Simulation summary

At the DFT-r2SCAN level, an O atom (neighbours Ga at 1.87 Å (which has 4 O), Ga at 1.87 Å (4 O), In at 2.11 Å (5 O); 2.53 Å from the defect) at an O vacancy holding one H (charge +1; as H on metal; the missing O was bonded to 3 In and 1 Ga; nearest metals In at 2.1 Å, In at 2.2 Å, Ga at 2.3 Å, In at 2.3 Å and Ga at 3.3 Å) in amorphous InGaZnO4 (remark: such values missed their lab check; a learned potential made the glass) shows a ¹⁷O quadrupole coupling C_Q (eQV_zz/h) of 6.33 MHz and a quadrupolar asymmetry of 0.10.